| crystal | system | functional | remark | result |
|---|---|---|---|---|
| monoclinic HfO2(001) (aminated, bridging NH2: 3.8 nm⁻², bridging OH: 3.8 nm⁻²) | reaction N-H* + RuO4 → N-RuO3(OH)* (with one of the surface's N pulled off it and onto the Ru in the product's settled form), supercell area of 1.06 nm² | r²SCAN+rVV10 | not checked against measurements; the slab has a lower form | reaction energy (from the separated reactants to the adsorbed products, with the surface annealed) -1.12 eV |
| amorphous SiO2 film surface with an areal OH density of 4.1/nm² | reaction O-H* + Ru(EtCp)2 → O-Ru(EtCp)* + EtCpH (Ru(EtCp)2 = bis(ethylcyclopentadienyl)ruthenium) at a full inhibitor layer of (tert-butyl)(dimethylamino)dimethylsilane (bound by SiMe2(tBu)(NMe2) + H* → SiC6H15* + C2H7N; 2.1 per nm²), less one molecule per cell,, supercell area of 1.45 nm² | ωB97M-V//r²SCAN+rVV10 | not checked against measurements; one patch of a glass that a learned potential made; the slab has a lower form | reaction energy (from the separated reactants to the adsorbed products) 1.16 eV; reaction energy (from the separated reactants to the separated products) 2.09 eV |
| pristine TiN(100) | reaction [C8H17O3P]H* + MoO2Cl2 → [C8H17O3P]MoOCl2(OH)* at a full inhibitor layer of octylphosphonic acid (bound by OctPO3H2 → PC8H18O3* + ½ H2; 5.0 per nm²), less one molecule per cell,, supercell area of 1.78 nm² | r²SCAN+rVV10 | not checked against measurements; its electronic state is in doubt | reaction energy (from the separated reactants to the adsorbed products) -1.95 eV |